Computed values

Ga4Al2As5Sb (space group P3m1) was studied in r²SCAN, where its effective mass of electrons equals 0.15 m_0.

PbCd4S3Se2 (space group C2/m) was studied in r²SCAN, where its effective mass of electrons equals 0.27 m_0.